First-principles data

Al4As3Bi2In [Imm2] by LAK → electron band mass 0.06 mₑ